DFT results

Task: estimate the PBEsol result for Pb on the Bi site in Bi1 P2 Sr4 [I4̄2d] (1-in-4 replacement).
Answer: density of states within about 0.4 eV of the Fermi level 0.614 states/eV per atom

Task: estimate the MACE-MPA-0 (machine-learned potential) result for a neutral Ni vacancy defect (next to 9 Ni and 3 Sn) in Ni5 Sn1 [R32] (Ni-rich case, periodic cell with 24 atoms).
Answer: formation energy 0.6 eV

Task: estimate the r2SCAN result for a neutral Y vacancy defect (next to 3 Si and 3 Te) in As1 Si2 Te3 Y6 [P1̄] (36-site supercell).
Answer: mean outward shift of the defect site's first shell of neighbours 0.019 Å and largest shift of a host atom 0.057 Å

Q: What does HSE06 give for the (100) facet of Ag5 Al3 [C2/m] (d_slab = 13.9 Å)?
A: The work function is 4.2 eV.